DFT results

[DFT (PBEsol)] ScNi₄Au in F-43m: DOS within ~0.4 eV of E_F = 1.133 states/eV per atom